Calculated properties

Within r²SCAN+rVV10, Br2Pb(0001) in P-3m1 is found to have an ionization energy of 7.1 eV.
CuMg2O3(012) in P21/c was studied in r²SCAN+U+rVV10, where its ionization energy equals 4.7 eV.
The (112) surface of AgReO4 in I41/a was studied in r²SCAN+rVV10, where its ionization energy equals 7.3 eV.
Within DFT-r2SCAN, BeSe2Zn(100) in Pmn21 is found to have an ionization energy of 6.0 eV.
The (201) surface of YAlGeO5 in Pbam was studied in DFT-r2SCAN, where its ionization energy equals 7.0 eV.
Within r²SCAN+U+rVV10, O5V2(110) in P42/m is found to have an ionization energy of 8.6 eV.
The (0001) surface of K2Ca(SO4)2 in R-3m was studied in DFT-r2SCAN, where its ionization energy equals 4.8 eV.
Ag2Ga3Mg2NaS8(010) in Pc was studied in DFT-r2SCAN, where its ionization energy equals 6.1 eV.
The (001) surface of CuGa2Al2Sb3Te2 in I-4m2 was studied in DFT-r2SCAN, where its ionization energy equals 5.1 eV.
The (11-2) surface of BaTi(PO4)2 in C2/m was studied in DFT-r2SCAN, where its ionization energy equals 7.4 eV.
The (001) surface of stannite Cu2CdSiTe4 in I-42m was studied in r²SCAN+rVV10, where its ionization energy equals 4.8 eV.
Within r²SCAN+rVV10, Al2CuSbTe2(001) in I-4m2 is found to have an ionization energy of 4.9 eV.
The (001) surface of Cs6Cu3MnTa2Se4S8 in Fddd was studied in DFT-r2SCAN, where its ionization energy equals 4.2 eV.
Within DFT-r2SCAN, CrMgO4(01-12) in P3121 (spin polarisation off) is found to have an ionization energy of 8.1 eV.
Within DFT-r2SCAN, Mg2Se8Sn2Ti(010) in P212121 is found to have an ionization energy of 6.1 eV.
Within DFT-r2SCAN, monoclinic Ga2O3(100) is found to have an ionization energy of 7.3 eV.
Within r²SCAN+D4, the (010) surface of Te2SO7 in Pmn21 is found to have an ionization energy of 8.6 eV.
AgHfSbSe4(100) in P4122 was studied in DFT-r2SCAN, where its ionization energy equals 5.2 eV.
Within r²SCAN+rVV10, N3NaSi2(010) in Imm2 is found to have an ionization energy of 4.6 eV.
K2O3Os(001) in Immm was studied in r²SCAN+rVV10, where its ionization energy equals 2.3 eV.
B4La2O9(10-1) in P-1 was studied in DFT-r2SCAN, where its ionization energy equals 7.1 eV.
Within DFT-r2SCAN, the (100) surface of HfAs2O7 in Pa-3 is found to have an ionization energy of 8.5 eV.
Within DFT-r2SCAN, ClLaN2Sr2(01-12) in P-3m1 is found to have an ionization energy of 2.7 eV.
OI-O2Ti(111) in Pbca was studied in DFT-r2SCAN, where its ionization energy equals 7.4 eV. When O2Ti (anatase, I41/amd) is measured, the ionisation energy is 7.3 eV (valence band maximum relative to vacuum).
Within r²SCAN+rVV10, Ba2H4Pd(103) in I4/mmm is found to have an ionization energy of 3.9 eV.
Within DFT-r2SCAN, HfO2S2Zr(001) in Pmma is found to have an ionization energy of 7.0 eV.
Al20As19Ga3S20Zn18(010) in Cm was studied in DFT-r2SCAN, where its ionization energy equals 4.6 eV.
Within DFT-r2SCAN, the (100) surface of RbCuSc2Zr2F16 in P-1 is found to have an ionization energy of 5.0 eV.
Within r²SCAN+rVV10, HfS14Ti6(0001) in R-3 is found to have an ionization energy of 6.2 eV.
Within DFT-r2SCAN, AgO3Sb(001) in Pmma is found to have an ionization energy of 4.6 eV.
In2Mg2O5(010) in Pbam was studied in DFT-r2SCAN, where its ionization energy equals 6.4 eV.
Within r²SCAN+rVV10, Cs2Hg2MgS4(010) in Ibam is found to have an ionization energy of 5.2 eV.